First-principles data

amorphous indium gallium oxide with an atomic In:Ga ratio of 2:1, In atom (bonded to 6 O; 3.91 Å from the defect) at an O vacancy holding two H (charge 0; as two H on metals; the missing O was bonded to 2 In and 1 Ga; nearest metals Ga at 1.9 Å, In at 2.0 Å, In at 2.1 Å, In at 3.4 Å and In at 3.8 Å) by r²SCAN (remark: such values missed their lab check, which had only other elements; a learned potential made the glass; the structure isn't a minimum in HSE06; includes a lasting rearrangement of the glass) → ¹¹⁵In NMR quadrupolar coupling parameter C_Q 203 MHz, electric field gradient asymmetry parameter 0.75
amorphous indium zinc oxide with an atomic In:Zn ratio of 2:1, In atom (with a share of the trapped electrons; neighbours O at 2.08, 2.09, 2.13 and 2.33 Å; nearest metal In at 2.89 Å; 1.95 Å from the defect) at an O vacancy with one H 3.3 Å away (charge -1; as H on metal; the missing O was bonded to 3 In and 1 Zn; the metals nearest to the vacant site are In at 1.8 Å, In at 1.9 Å, In at 2.0 Å, In at 3.4 Å and In at 3.5 Å) by r²SCAN (remark: such values missed their lab check, which had only other elements; a learned potential made the glass; metals trap two of the electrons, and in HSE06 such forms are almost never as stable as charge +1) → ¹¹⁵In NMR quadrupolar coupling parameter C_Q 118 MHz, electric field gradient asymmetry parameter 0.71
amorphous In-Ga-Zn oxide (In:Ga:Zn = 3:2:1), In atom (bonded to 6 O; 2.61 Å from the defect) at interstitial H (charge -1; as a hydroxyl; nearest metals In at 2.5 Å, In at 2.6 Å, Ga at 2.6 Å, In at 2.6 Å and In at 2.8 Å) by r²SCAN (remark: such values missed their lab check, which had only other elements; a learned potential made the glass; it may ionize in a larger cell; metals trap two of the electrons, and in HSE06 such forms are almost never as stable as charge +1) → ¹¹⁵In NMR quadrupolar coupling parameter C_Q 290 MHz, electric field gradient asymmetry parameter 0.31
amorphous InGaZnO_x (In/Ga/Zn molar ratio 10/1/1), In atom (bonded to 4 O; to 5 O without the defect; 2.49 Å from the defect) at an O vacancy holding one H (charge +1; as H on metal; the missing O was bonded to 3 In and 1 Ga; nearest metals Ga at 1.8 Å, In at 2.2 Å, In at 2.5 Å, In at 2.8 Å and In at 3.6 Å) by r²SCAN (remark: such values missed their lab check, which had only other elements; a learned potential made the glass; the structure isn't a minimum in HSE06) → ¹¹⁵In NMR quadrupolar coupling parameter C_Q 246 MHz, electric field gradient asymmetry parameter 0.43
amorphous indium zinc oxide with an atomic In:Zn ratio of 5:1, In atom (bonded to 5 O at 2.05 to 2.47 Å), defect-free quenched configuration #7 by HSE06 on r2SCAN geometries (remark: such values missed their lab check, which had only other elements; a learned potential made the glass) → ¹¹⁵In NMR quadrupolar coupling parameter C_Q 269 MHz
amorphous InGaZnO_x (In/Ga/Zn molar ratio 3/1/1), In atom (bonded to 6 O; 3.80 Å from the defect) at interstitial H (charge -1; as a hydroxyl; nearest metals Zn at 2.5 Å, Ga at 2.7 Å, In at 2.7 Å, Zn at 2.7 Å and In at 2.9 Å) by LAK on r2SCAN geometries (remark: such values missed their lab check, which had only other elements; a learned potential made the glass; it may ionize in a larger cell; metals trap two of the electrons, and in HSE06 such forms are almost never as stable as charge +1) → ¹¹⁵In NMR quadrupolar coupling parameter C_Q -296 MHz
amorphous InGaZnO_x (In/Ga/Zn molar ratio 2/3/1), In atom (neighbours O at 2.10, 2.13, 2.13 and 2.16 Å; H at 1.89 Å; nearest metal In at 3.25 Å; 1.89 Å from the defect) at an O vacancy holding one H (charge -1; as H on metal; the missing O was bonded to 3 In; nearest metals In at 1.8 Å, In at 2.3 Å, In at 2.5 Å, Zn at 2.9 Å and Ga at 3.0 Å) by r²SCAN (remark: such values missed their lab check, which had only other elements; a learned potential made the glass; metals trap two of the electrons, and in HSE06 such forms are almost never as stable as charge +1) → ¹¹⁵In NMR quadrupolar coupling parameter C_Q 192 MHz, electric field gradient asymmetry parameter 0.47
glassy In₂O₃, In atom (bonded to 6 O; 3.17 Å from the defect) at interstitial H (charge -1; as a hydroxyl; nearest metals In at 2.6 Å, In at 2.7 Å, In at 2.9 Å, In at 3.2 Å and In at 3.2 Å) by HSE06 on r2SCAN geometries (remark: such values missed their lab check, which had only other elements; a learned potential made the glass; metals trap two of the electrons, and in HSE06 such forms are almost never as stable as charge +1; includes a lasting rearrangement of the glass) → ¹¹⁵In NMR quadrupolar coupling parameter C_Q -143 MHz